a bilayer of GaSe-type Ga2SeTe (Te-Ga-Ga-Se from the bottom) on ZrSe2 in AbC AccA stacking, sites lettered from the bottom, anions in capitals, strained to a common lattice by HSE06 on r²SCAN+rVV10 geometries (remark: not checked against measurements) => calculated band gap 0.46 eV
polar orthorhombic (Pca21) HfO2 with Ca on 6.25% of the cation sites and compensating vacancies on 3.12% of the O sites, clamped to the polar phase's (111) plane at 0% biaxial strain, in its own lowest orientation, one quasi-random Hf30Ca2O62 cell by GGA-PBEsol (remark: not checked against measurements) => calculated band gap (counting any defect levels) 3.60 eV
polar Pca2₁ ZrO$_{2}$ containing Er on 6.25% of cation sites together with compensating O-site vacancies on 1.56% of O sites, in-plane lattice fixed to the polar phase's (111) plane at +2% biaxial strain, most stable orientation of this phase, one Zr$_{30}$Er$_{2}$O$_{63}$ special quasirandom structure by HSE06 on r²SCAN+rVV10 geometries (remark: not checked against measurements; 4f levels left out) => calculated band gap (counting any defect levels) 4.91 eV
polar orthorhombic (Pca21) Hf0.5Zr0.5O2 with S on 1.56% of the anion sites, stress-free, one quasi-random Hf16Zr16O63S cell, uniform polarization reversal with the polar and spacer layers swapping roles by HSE06 on r²SCAN+rVV10 geometries (remark: another path to the same state is lower) => calculated band gap (at the transition state) 5.24 eV
Ca-doped layered hexagonal ZnO (8.33% of cation sites, layers held flat), epitaxially strained to the (0001) plane of the wurtzite phase at +3% biaxial strain, single Zn$_{44}$Ca$_{4}$O$_{48}$ SQS by r²SCAN (remark: the same calculation in HSE06 missed its lab check) => calculated band gap (counting any defect levels) 1.76 eV
Zn-Si codoped zincblende Al$_{0.75}$Sc$_{0.25}$N with 4.17% and 4.17% of the cations replaced, respectively, σ = 0, single SQS configuration, Al$_{32}$Sc$_{12}$Si$_{2}$Zn$_{2}$N$_{48}$ by HSE06 on r²SCAN+rVV10 geometries (remark: this method missed its lab check) => calculated band gap (counting any defect levels) 3.39 eV
polar orthorhombic (Pca21) Hf0.5Zr0.5O2 with Sn on 6.25% of the cation sites, (111) film at -2% biaxial strain, one quasi-random Hf15Zr15Sn2O64 cell, uniform polarization reversal with oxygen crossing the cation planes, through Pbcm by HSE06 on r²SCAN+rVV10 geometries => calculated band gap (at the transition state) 5.57 eV
polar orthorhombic (Pca21) Hf0.5Zr0.5O2 with Sc on 12.5% of the cation sites and compensating vacancies on 3.12% of the O sites, clamped to the polar phase's (001) plane at +2% biaxial strain, in its own lowest orientation, one quasi-random Hf14Zr14Sc4O62 cell by r²SCAN+rVV10 (remark: not checked against measurements) => calculated band gap (counting any defect levels) 4.03 eV
bilayer of MoSiGeN4 (N-Si-N-Mo-N-Ge-N from the bottom) in AbBcBbA BcCaCcB stacking, atomic planes listed from the bottom, A/B/C for anions and a/b/c for cations by HSE06 on r²SCAN+rVV10 geometries (remark: not checked against measurements) => calculated band gap 1.45 eV
wurtzite AlN co-doped with Mg (16.7% of cation sites) and Zr (16.7% of cation sites), Al$_{32}$Mg$_{8}$Zr$_{8}$N$_{48}$ SQS (one configuration), (0001) film strained biaxially by -2%, homogeneous +P to -P or reverse switching through the layered hexagonal structure by HSE06 on r²SCAN+rVV10 geometries => calculated band gap (at the transition state) 1.78 eV
perovskite BaTiO$_{3}$/BaZrO$_{3}$ (001) superlattice, 2 and 2 cation planes in turn, stress-free, space group Pnc2 by GGA-PBEsol (remark: not checked against measurements) => calculated band gap 2.74 eV
wurtzite GaN with Zn on 25% of the cation sites and Ge on 25% of the cation sites, stress-free, one quasi-random Ga24Zn12Ge12N48 cell, lowest unconstrained path found for polarization reversal in 48 formula units by HSE06 on r²SCAN+rVV10 geometries => calculated band gap (at the transition state) 1.96 eV
h-BN-like AlN with 6.25% Zr and 2.08% compensating vacancies on the cation sublattice, constrained to be planar, epitaxially strained to the (0001) plane of the wurtzite phase at -2% biaxial strain, single Al$_{44}$Zr$_{3}$N$_{48}$ SQS by HSE06 on r²SCAN+rVV10 geometries (remark: this method missed its lab check) => calculated band gap (counting any defect levels) 3.59 eV
antipolar Pbca polymorph of Hf$_{0.5}$Zr$_{0.5}$O$_{2}$ containing 6.25% lanthanum in its cation sublattice and 3.12% chlorine in its anion sublattice, σ = 0, single SQS configuration, Hf$_{15}$Zr$_{15}$La$_{2}$O$_{62}$Cl$_{2}$ by HSE06 on r²SCAN+rVV10 geometries (remark: not checked against measurements) => calculated band gap (counting any defect levels) 5.22 eV
orthorhombic antipolar ZrO$_{2}$ (space group No. 61, Pbca) containing barium on 6.25% of its cation sites and charge-balancing oxygen vacancies on 3.12% of its O sites, in-plane lattice fixed to the polar phase's (001) plane at -2% biaxial strain, most stable orientation of this phase, one Zr$_{30}$Ba$_{2}$O$_{62}$ special quasirandom structure by HSE06 on r²SCAN+rVV10 geometries (remark: not checked against measurements) => calculated band gap (counting any defect levels) 5.29 eV
antipolar orthorhombic (Pbca) ZrO$_{2}$ doped with 12.5 cat.% Ti, in-plane lattice fixed to the polar phase's (111) plane at -2% biaxial strain, most stable orientation of this phase, one Zr$_{28}$Ti$_{4}$O$_{64}$ special quasirandom structure by HSE06 on r²SCAN+rVV10 geometries (remark: not checked against measurements) => calculated band gap (counting any defect levels) 4.66 eV